{"compound": "Rh(chd) adsorbed on Rh(100)", "system": "chd: 1,3-cyclohexadiene", "method": "rev-vdW-DF2", "sum of net atomic Bader charges over the adsorbate [e]": -0.03, "adsorbate-induced work function change, one adsorbate per 1.16 nm² [eV]": -0.96, "highest-frequency harmonic mode of the adsorbate [cm^-1]": 3039}
{"compound": "NiCl adsorbed on Al/Ni-terminated NiAl(110) precovered with 12.8 Al per nm²", "system": "0.94 nm² cell", "method": "rev-vdW-DF2", "sum of net atomic Bader charges over the adsorbate [e]": -2.42, "work function change upon adsorption, ΔΦ [eV]": 0.35, "highest-frequency harmonic mode of the adsorbate [cm^-1]": 299}
{"compound": "hydroxylated β-Ga2O3(010) (5.8 terminal + 5.8 bridging OH per nm²) with adsorbed C2H6", "system": "coverage 0.73 per nm², intact", "method": "r²SCAN+rVV10", "adsorbate charge state from Bader charge analysis (net charge, electron gain negative) [e]": 0.00, "vacuum energy level shift on adsorption [eV]": -0.04}
{"compound": "EtSH adsorbed on amorphous Ta2O5 with 4.7 OH per nm²", "system": "coverage 0.79 per nm², intact", "method": "r²SCAN+rVV10", "remark": "one small patch, and a learned potential made the glass; the surface is metastable, as it has a lower form", "adsorbate charge state from Bader charge analysis (net charge, electron gain negative) [e]": 0.10, "vacuum energy level shift on adsorption [eV]": -0.28}
{"compound": "EtSH adsorbed on diamond(111), with one H on each top C atom", "system": "coverage 1.14 per nm², intact", "method": "r²SCAN+rVV10", "adsorbate charge state from Bader charge analysis (net charge, electron gain negative) [e]": -0.02, "vacuum energy level shift on adsorption [eV]": 0.23}
{"compound": "NiCp(NO) adsorbed on Ni/Si-terminated NiSi(111) precovered with 7.8 Ni per nm²", "system": "1.16 nm² cell", "method": "rev-vdW-DF2", "sum of net atomic Bader charges over the adsorbate [e]": -0.64, "work function change upon adsorption, ΔΦ [eV]": -0.24, "highest-frequency harmonic mode of the adsorbate [cm^-1]": 3112}
{"compound": "WCl5 on the unpassivated (111) face of bixbyite-phase Y2O3", "system": "coverage 0.52 per nm², intact", "method": "r²SCAN+rVV10", "adsorbate charge state from Bader charge analysis (net charge, electron gain negative) [e]": -0.55, "vacuum energy level shift on adsorption [eV]": 0.68, "adsorbate magnetic moment, Hirshfeld spin analysis, magnitude [μ_B]": 1.00}
{"compound": "SiH3(NiPr2) adsorbed on Cl-terminated Si(111), with one Cl on each top Si atom", "system": "coverage 0.87 per nm², intact", "method": "r²SCAN+rVV10", "remark": "the gap nearly closes, so it's sensitive to the cell and method", "adsorbate charge state from Bader charge analysis (net charge, electron gain negative) [e]": 0.00, "vacuum energy level shift on adsorption [eV]": 0.38}
{"compound": "cyclo-CCCHCHCH adsorbed on Pt(111)", "method": "rev-vdW-DF2", "sum of net atomic Bader charges over the adsorbate [e]": -0.13, "adsorbate-induced work function change, one adsorbate per 1.29 nm² [eV]": -0.73, "highest-frequency harmonic mode of the adsorbate [cm^-1]": 3138}
{"compound": "SiH3 on the Si-terminated (112) surface of tetragonal WSi2 bearing 4.0 N(CH3)2 species per nm²", "system": "1.24 nm² cell", "method": "rev-vdW-DF2", "sum of net atomic Bader charges over the adsorbate [e]": -0.08, "work function change upon adsorption, ΔΦ [eV]": 0.16, "highest-frequency harmonic mode of the adsorbate [cm^-1]": 2161}
{"compound": "MoO2F2 adsorbed on Mo(110) precovered with 10.7 CO per nm²", "system": "1.12 nm² cell", "method": "rev-vdW-DF2", "sum of net atomic Bader charges over the adsorbate [e]": -1.16, "work function change upon adsorption, ΔΦ [eV]": 0.12, "highest-frequency harmonic mode of the adsorbate [cm^-1]": 673}
{"compound": "atomic H adsorbed on Si-terminated NbSi2(10-12) precovered with 11.7 H per nm²", "system": "1.53 nm² cell", "method": "rev-vdW-DF2", "sum of net atomic Bader charges over the adsorbate [e]": -0.55, "work function change upon adsorption, ΔΦ [eV]": -0.07, "highest-frequency harmonic mode of the adsorbate [cm^-1]": 1339}
{"compound": "iPrOH adsorbed on bare Si0.5Ge0.5(100), with buckled dimers (p(2×2))", "system": "coverage 0.82 per nm², intact", "method": "r²SCAN+rVV10", "remark": "one random arrangement of the alloy", "adsorbate charge state from Bader charge analysis (net charge, electron gain negative) [e]": -0.08, "vacuum energy level shift on adsorption [eV]": -0.77}
{"compound": "HBr adsorbed on a clean amorphous Al2O3 surface", "system": "coverage 0.90 per nm², intact", "method": "r²SCAN+rVV10", "remark": "one small patch, and a learned potential made the glass; at best metastable, as a reacted form is lower in r2SCAN+rVV10", "adsorbate charge state from Bader charge analysis (net charge, electron gain negative) [e]": 0.01, "vacuum energy level shift on adsorption [eV]": -0.03}
{"compound": "HfNI3 adsorbed on Hf/N-terminated HfN(100)", "method": "rev-vdW-DF2", "sum of net atomic Bader charges over the adsorbate [e]": -1.35, "adsorbate-induced work function change, one adsorbate per 1.03 nm² [eV]": 1.25, "highest-frequency harmonic mode of the adsorbate [cm^-1]": 750}
{"compound": "atomic Ti adsorbed on Al-terminated Al3Ti(110) precovered with 5.7 Al(CH3) per nm²", "system": "1.4 nm² cell", "method": "rev-vdW-DF2", "remark": "the layer rearranges into a lower form than its reference; the search may have missed a lower arrangement of the layer", "sum of net atomic Bader charges over the adsorbate [e]": 0.95, "work function change upon adsorption, ΔΦ [eV]": -0.30, "highest-frequency harmonic mode of the adsorbate [cm^-1]": 238}
{"compound": "CoCp(CO)2 adsorbed on Si-terminated CoSi2(111) precovered with 6.1 Co per nm²", "system": "1.49 nm² cell", "method": "rev-vdW-DF2", "remark": "an adsorbed state may be short-lived; it may split as it lands", "sum of net atomic Bader charges over the adsorbate [e]": -0.40, "work function change upon adsorption, ΔΦ [eV]": 0.02, "highest-frequency harmonic mode of the adsorbate [cm^-1]": 3140}
{"compound": "Ir(CH2CHCH) adsorbed on Si-terminated IrSi(011) (axes b < a < c) precovered with 2.5 Cl per nm²", "system": "1.57 nm² cell", "method": "rev-vdW-DF2", "sum of net atomic Bader charges over the adsorbate [e]": -1.21, "work function change upon adsorption, ΔΦ [eV]": -0.32, "highest-frequency harmonic mode of the adsorbate [cm^-1]": 3090}
{"compound": "AsH3 adsorbed on hydroxylated m-HfO2(001), 7.6 bridging OH nm⁻²", "system": "coverage 0.95 per nm², intact", "method": "r²SCAN+rVV10", "adsorbate charge state from Bader charge analysis (net charge, electron gain negative) [e]": 0.07, "vacuum energy level shift on adsorption [eV]": -0.41}
{"compound": "single nitrogen atom adsorbed on the clean β-Si3N4(10-10) surface", "system": "coverage 0.76 per nm²", "method": "r²SCAN+rVV10", "remark": "a bond of the surface opens", "adsorbate charge state from Bader charge analysis (net charge, electron gain negative) [e]": -1.71, "vacuum energy level shift on adsorption [eV]": -0.25, "adsorbate magnetic moment, Hirshfeld spin analysis, magnitude [μ_B]": 0.67}
{"compound": "AlH(CH3)2* on Al/Rh-terminated RhAl(110) precovered with 7.9 CH3/nm²", "system": "1.01 nm² cell", "method": "rev-vdW-DF2", "sum of net atomic Bader charges over the adsorbate [e]": 0.00, "work function change upon adsorption, ΔΦ [eV]": 0.36, "highest-frequency harmonic mode of the adsorbate [cm^-1]": 3003}
{"compound": "Ir(100) with adsorbed CH3CCHC", "method": "rev-vdW-DF2", "sum of net atomic Bader charges over the adsorbate [e]": -0.39, "adsorbate-induced work function change, one adsorbate per 1.19 nm² [eV]": -0.64, "highest-frequency harmonic mode of the adsorbate [cm^-1]": 3022}
{"compound": "CF4 on a Ge(100)-(2×1) slab whose dimer atoms each carry one Cl", "system": "coverage 0.78 per nm², intact", "method": "r²SCAN+rVV10", "adsorbate charge state from Bader charge analysis (net charge, electron gain negative) [e]": -0.01, "vacuum energy level shift on adsorption [eV]": -0.01}
{"compound": "N2H4 adsorption complex on clean Al(111)", "system": "coverage 0.91 per nm², intact", "method": "r²SCAN+rVV10", "remark": "some Bader basins are ill defined", "adsorbate charge state from Bader charge analysis (net charge, electron gain negative) [e]": -0.09}